DFT results

Task: estimate the HISS result for a missing Si atom close to the SiO₂/Si(110) heterointerface (2.9 Å into Si from interface 1, 4-fold Si-coordinated site) (remark: one site in one model; one charge is only metastable; a nearby site is lower; a lower state of another sort isn't counted; the same calculation in HSE06 missed its lab check).
Answer: -1/-2 CTL with respect to the VBM of Si 1.44 eV

Task: estimate the TASK result for a missing Si atom close to the Si₃N₄/Si(001) heterointerface (5.5 Å into Si from interface 2, 4-fold Si-coordinated site) (remark: one site in one model; one charge is only metastable; the same calculation in HSE06 missed its lab check).
Answer: -1/-2 CTL with respect to the VBM of Si 1.16 eV

Task: estimate the TASK result for a Si dangling bond (backed by three Si) near the interface of Hf0.5Zr0.5O2/SiO2 on Si(001) (0.6 Å into the Si from interface 1, the upper (001) face of Si against SiO2) (remark: one site in one model; the same calculation in HSE06 failed its lab check).
Answer: 0/-1 CTL with respect to the VBM of Si 0.51 eV

Task: estimate the r²SCAN result for oxygen vacancy near the HfO₂/Si(001) interface (3.2 Å inside the a-HfO₂ layer, measured from interface 2 at the lower Si (001) face, site with 3 Hf neighbours) (remark: one site in one model; one charge is only metastable; the same calculation in HSE06 missed its lab check).
Answer: +1/0 CTL with respect to the VBM of Si 0.88 eV

Q: What does HSE06 give for a threefold-coordinated Si atom (two Si neighbors, one O neighbor, one dangling bond) near the substrate interface in Si(001)/SiO₂/HfO₂ model 2 (0.6 Å beneath the top (001) surface of Si in contact with SiO₂, interface 1) (remark: one site in one model; this method failed its lab check)?
A: The +1/0 CTL with respect to the VBM of Si is 0.25 eV and the 0/-1 CTL with respect to the VBM of Si is 1.09 eV.

Q: What does HISS give for nitrogen vacancy near the Si₂N₂O/Si(001) interface (0.4 Å into Si from interface 2, 3-fold Si-coordinated site) (remark: one site in one model; one charge is only metastable; the same calculation in HSE06 missed its lab check)?
A: The +1/0 CTL with respect to the VBM of Si is 1.65 eV and the +1/-1 CTL with respect to the VBM of Si is 1.50 eV.

Q: What does HISS give for a missing Si atom close to the Si₄O₅N₂/Si(001) heterointerface (1.8 Å into Si from interface 2, 4-fold Si-coordinated site) (remark: one site in one model; includes a wider rearrangement of the stack; not converged with the cell's size; the same calculation in HSE06 missed its lab check)?
A: The 0/-1 CTL with respect to the VBM of Si is 1.08 eV.

Task: estimate the TASK result for H_i near the interfaces of the ZrO₂/SiO₂/Si(001) stack (6.5 Å from interface 1 into the Si, upper Si(001)–SiO₂ interface, q = +1: bonded to 2 Si, q = -1: bonded to 1 Si) (remark: one site in one model; a metastable level in HSE06; its depth differs with its charge; the same calculation in HSE06 missed its lab check).
Answer: +1/0 CTL with respect to the VBM of Si 0.71 eV

Q: What does TASK give for a silicon dangling bond with three silicon back bonds near the interface of Al₂O₃ on SiO₂/Si(001) (0.5 Å beneath the top (001) surface of Si in contact with SiO₂, interface 1) (remark: one site in one model; one charge is only metastable; the same calculation in HSE06 failed its lab check)?
A: The +1/0 CTL with respect to the VBM of Si is -0.42 eV.